DFT results

scalar-relativistic r2SCAN gives the isolated neutral Ge–Pb diatomic system (lowest-lying state found, rV(r)/(Z_1Z_2) in atomic units) (remark: not checked against measurements) a V(r)/[Z₁Z₂e²/(4πε₀r)] at a separation of 0.35 Å of 0.0839, a V(r)/[Z₁Z₂e²/(4πε₀r)] at a separation of 0.4 Å of 0.0662, a V(r)/[Z₁Z₂e²/(4πε₀r)] at a separation of 0.45 Å of 0.0527, a V(r)/[Z₁Z₂e²/(4πε₀r)] at a separation of 0.5 Å of 0.0418, a V(r)/[Z₁Z₂e²/(4πε₀r)] at a separation of 0.6 Å of 0.0266 and a V(r)/[Z₁Z₂e²/(4πε₀r)] at a separation of 0.7 Å of 0.0178.
scalar-relativistic r2SCAN predicts that the isolated neutral Ti–Ga diatomic system (lowest-lying state found, rV(r)/(Z_1Z_2) in atomic units) (remark: not checked against measurements; r2SCAN's free Ti atom has a configuration that isn't the lowest in CCSD(T)) has a V(r)/[Z₁Z₂e²/(4πε₀r)] at a separation of 1.5 Å of 0.00167, a V(r)/[Z₁Z₂e²/(4πε₀r)] at a separation of 1.6 Å of 0.00114, a V(r)/[Z₁Z₂e²/(4πε₀r)] at a separation of 1.8 Å of 0.000419, a V(r)/[Z₁Z₂e²/(4πε₀r)] at a separation of 2 Å of -4.16e-05 and a V(r)/[Z₁Z₂e²/(4πε₀r)] at a separation of 2.2 Å of -0.000292.